Crystal	Symmetry	System	Method	Remark	Result
ordered In0.8Al0.2As0.2Sb0.8(1 0 0) slab	#44	9.0 Å film	r2SCAN meta-GGA	-	surface energy 0.5 J/m2
Fe-langasite Sr3Fe3Si2NbO14	-	Ga_Si, 1 in 6	DFT (PBEsol)	not the ground state	net spin moment of the cell 44 μB; largest spin moment on one atom 3.676 μB
PtAuAg2	#25	-	EAM (force field)	-	bulk modulus 132 GPa
Pt3CdO6	#65	Zn_Cd, 1 in 4	DD-r²SCANH	-	calculated widest gap near the Fermi level 0.996 eV; calculated gap between filled and empty levels 0.996 eV
TiV2C2	#71	-	DFT-LDA	-	density of states within about 0.2 eV of the Fermi level 0.401 states/eV per atom
CaHSBr	#186	Se_Br, 1 in 18	SevenNet-0 (machine-learned potential)	-	substitution energy 1.9 eV
SrLa5In6	#71	In_i⁰, 24-atom cell	HSEsol	-	density of states within about 0.4 eV of the Fermi level 0.553 states/eV per atom
LaPtAlSi2	#107	La_i⁰, 45-atom cell, from the pure elements	r²SCAN-L	doubtful: it includes the strain energy of another functional's geometry	formation energy 4.1 eV